First-principles data

According to rev-vdW-DF2//r2SCAN+rVV10, the etch step (*C)SiH3 → *CH + SiH2(g) (SiH2 leaving; once the site has reacted with 2 H2) on H-terminated 4H-SiC(0001) (one H per surface Si atom) (computational cell spanning 0.98 nm² in the surface plane) (remark: r2SCAN+rVV10 missed its lab check on desorption; may include the relief of strain in an etched pit; on the hexagonally stacked one of this polytype's two terraces) has an energy change on reaction to the separated products of 1.27 eV. According to r2SCAN+rVV10, the reaction Al-N + CH3OH → Al-OCH3 + H-N of one molecule with one Al-N bond in amorphous AlN (at one 1.9 Å bond picked for a low transition state, with the attacked Al bonded to 4 N, and the leaving N to 5 Al at angles of 85°, 96°, 104° and 133° to the bond) (remark: this method missed its lab check on reaction energies; a learned potential made the glass; other bonds change too; the search is unsure in glasses with a metal; the attacked bond doesn't fully break) has a ΔG_rxn (25 °C, each gas at 1 bar) of 3.36 eV, a ΔG_rxn (400 °C, each gas at 1 bar) of 4.17 eV and a ΔG_rxn (900 °C, each gas at 1 bar) of 5.21 eV.